DFT results

wurtzite GaN with Sr on 12.5% of the cation sites and Ge on 12.5% of the cation sites, stress-free, one quasi-random Ga36Sr6Ge6N48 cell by r2SCAN+rVV10 (remark: not checked against measurements) => thickness coupling coefficient kt² 1.6 %
wurtzite Al₀.₇₅Sc₀.₂₅N:Hf with 6.25% cation-site substitution and 2.08% of cation sites vacant for charge compensation, (0001) film at 0% biaxial strain, one quasi-random Al32Sc12Hf3N48 cell by PBEsol (remark: the same calculation in r2SCAN+rVV10 missed its lab check) => thickness coupling coefficient kt² 23.8 %